monoclinic ordered BaSe0.5S2.5 (C2) by PBEsol (remark: doubtful: the cell and its end members may not have kept one structure) => ΔH_mix relative to BaS3 (Aea2) and BaSe3 (Aea2) -3.933 meV atom⁻¹